Computed values

1. PbTiF6 [Fm-3m, No. 225]: r²SCAN a-axis lattice constant 8.648 Å, volumetric mass density 3.791 g/cm3, mean nearest-neighbor separation 1.945 Å, minimum distance from F to its nearest neighbors 1.873 Å, distance from fluorine to the furthest atom in its first coordination sphere 1.873 Å
2. rock-salt sodium bromide [Fm-3m, No. 225]: GGA-PBEsol a-axis lattice constant 5.931 Å, volumetric mass density 3.276 g/cm3, mean nearest-neighbor separation 2.965 Å, mean interatomic distance between sodium and its 6 nearest neighbouring atoms 2.965 Å [measured: a = 5.97 Å, density = 3.202 g/cm³ (rock salt, 300 K, X-ray density)]
3. L12 Fe3Pt, ε_biax = -1.5% in the (111) plane: r²SCAN a-axis lattice constant 3.739 Å, volumetric mass density 11.53 g/cm3, mean nearest-neighbor separation 2.608 Å, minimum distance from Fe to its nearest neighbors 2.608 Å, distance from iron to the furthest atom in its first coordination sphere 2.680 Å, relative change in the (111) interplanar spacing 2.543 % [measured: unstrained Fe3Pt (L1_2 cubic, Pm-3m): a = 3.73 Å]
4. ordered Cd0.5Zn0.5Se0.75Te0.25 [C2, No. 5]: HSE a-axis lattice constant 13.35 Å, lattice parameter b 6.046 Å, unit cell dimension c 6.052 Å, volumetric mass density 5.468 g/cm3, mean nearest-neighbor separation 2.546 Å, lattice angle β of the conventional cell 116.5 deg
5. ordered Hf0.5Zr0.5GeAs [P4mm, No. 99]: r²SCAN a-axis lattice constant 3.673 Å, unit cell dimension c 8.317 Å, volumetric mass density 8.360 g/cm3, mean nearest-neighbor separation 2.704 Å
6. PdCu2 [C2/m, No. 12], pressure: 4 GPa: r²SCAN a-axis lattice constant 7.965 Å, lattice parameter b 3.761 Å, unit cell dimension c 5.154 Å, volumetric mass density 10.41 g/cm3, mean nearest-neighbor separation 2.540 Å, minimum distance from Pd to its nearest neighbors 2.533 Å
7. Mn6N [P-31m, No. 162]: r²SCAN a-axis lattice constant 4.417 Å, unit cell dimension c 4.062 Å, volumetric mass density 8.316 g/cm3, mean nearest-neighbor separation 1.855 Å, minimum distance from N to its nearest neighbors 1.855 Å, distance from nitrogen to the furthest atom in its first coordination sphere 1.855 Å
8. CsRbBi2S4 [C2]: HSE a-axis lattice constant 9.268 Å, lattice parameter b 10.27 Å, unit cell dimension c 7.198 Å, volumetric mass density 4.311 g/cm3, mean nearest-neighbor separation 2.765 Å, lattice angle β of the conventional cell 120.7 deg
9. Ba2MgIn3 [Cm, No. 8], pressure: 0.5 GPa: r²SCAN a-axis lattice constant 12.22 Å, lattice parameter b 5.214 Å, unit cell dimension c 8.597 Å, volumetric mass density 5.468 g/cm3, mean nearest-neighbor separation 3.196 Å, minimum distance from Ba to its nearest neighbors 3.553 Å
10. NbIrCo2 [P4/mmm, No. 123]: r²SCAN a-axis lattice constant 3.728 Å, unit cell dimension c 3.696 Å, volumetric mass density 13.03 g/cm3, mean nearest-neighbor separation 2.625 Å, minimum distance from Ir to its nearest neighbors 2.625 Å, distance from iridium to the furthest atom in its first coordination sphere 2.636 Å
11. nitrous oxide [Pnma, No. 62], pressure: 1 GPa: HSE06+D3 a-axis lattice constant 5.893 Å, lattice parameter b 5.519 Å, unit cell dimension c 5.313 Å, volumetric mass density 1.692 g/cm3, mean nearest-neighbor separation 1.145 Å, minimum distance from O to its nearest neighbors 1.187 Å [measured: N2O (solid, Pa-3) at ambient pressure: density = 1.605 g/cm³ (78 K)]
12. Hf4N [Pm-3m]: r²SCAN a-axis lattice constant 4.498 Å, volumetric mass density 13.28 g/cm3, mean nearest-neighbor separation 2.436 Å, minimum distance from N to its nearest neighbors 2.249 Å, distance from nitrogen to the furthest atom in its first coordination sphere 2.249 Å